DFT (LDA) predicts that YSc2InN4 (R3m) (-3.6% biaxial strain in the (0001) plane, other dimensions held) has an electron effective mass m* of 0.36 m_0. DFT (LDA) gives Hf2SnSiO8 (Cmm2) an electron effective mass m* of 0.44 m_0.